DFT results

A manganese atom occupying a zinc lattice site (Mn_{Zn}) in MgZnO2 [Pmn21] (on 1 of 8 sublattice sites) was studied in PBE, where its lattice constant a equals 3.306 Å, its lattice constant b equals 5.688 Å, its lattice constant c equals 5.251 Å, its mean distance from the doped site to its 4 nearest neighbours equals 2.053 Å and its change in volume per atom equals 0.529 %.